First-principles data

At the DFT-r2SCAN level, ScZr2Ni2 [C2/m, No. 12] shows a 46 component of the elastic stiffness tensor in Voigt notation of 11.4 GPa. According to DFT-r2SCAN, Sc2MnGe2 [P4/mbm, No. 127] has a C_abs/V of a small sphere in water (400–700 nm) of 15 μm²/μm³ and a C_abs/V of a small sphere in water (700–1350 nm) of 7.1 μm²/μm³. According to DFT-r2SCAN, ZnSc2F8 [C2/m] has a Zn-site V_zz of -6.45 ×10²¹ V/m², a η of the EFG at Zn of 0.76, a Zn quadrupolar coupling constant C_Q (absolute value) of 19.0 MHz, a highest nuclear quadrupole resonance frequency of zinc of 5.24 MHz, a Sc-site V_zz of -4.02 ×10²¹ V/m² and a η of the EFG at Sc of 0.47. At the r²SCAN+U+rVV10 level, C10H18MnN4O10 [C2/m] (remark: elastically unstable) shows a density of 1.81 g/cm3.